Simulation summary

| crystal | symmetry | system | method | remark | result |
|---|---|---|---|---|---|
| Hg2Ge2AsP3 | C2 | Hg migration by the interstitial mechanism, charge: 2, path: the easiest | r²SCAN on a learned potential's paths | - | migration barrier E_m 0.60 eV |
| BiAlS3 | P21/c | (001) surface, ending in S over Al | r²SCAN+rVV10 | - | surface relaxation Δz of the outer S atoms (relative to the slab center, outward positive) -0.45 angstrom |
| monoclinic KSb | No. 14 | Sb vacancy, 4e site at (0.32, 0.6, 0.29), most favorable growth conditions for the defect | r²SCAN+rVV10 with HSE06 band edges | further charges may be stable | E_form at the VBM (q = +1) 0.07 eV; E_form at the VBM (q = 0) 0.82 eV; E_form at the VBM (q = -1) 1.56 eV |
| double perovskite strontium aluminum tantalate(100) | - | outermost layer AlTaO4, subsurface Sr2O2, from the bulk band edges | HSE06 hybrid DFT | - | electron affinity 1.75 eV |
| orthorhombic Ca2SiSe4 | No. 62 | Ca vacancy, 4c site at fractional coordinates (0.23, 0.25, 0.48), growth optimized for forming this defect | r²SCAN+rVV10 with HSE06 band edges | - | defect formation enthalpy with the Fermi energy at midgap 0.76 eV |
| spinel magnesium orthogermanate | - | self-trapped hole polaron | r2SCAN meta-GGA | - | trapping energy E_trap 0.64 eV; trap level above the valence band edge 1.87 eV; lattice distortion energy 1.23 eV; activation energy for hopping 0.06 eV |
| rhombohedral MgCaAsI | No. 166 | - | r²SCAN+rVV10 | - | exfoliation energy 11.9 meV/Å²; E_exfol/atom 25 meV/atom; E_exf (lower-energy stacking) 12.2 meV/Å² |
| tetragonal Rh4YB4(001) | No. 137 | outermost layer half a layer of Y, subsurface Rh2B2 | r2SCAN meta-GGA | - | workfunction 3.53 eV |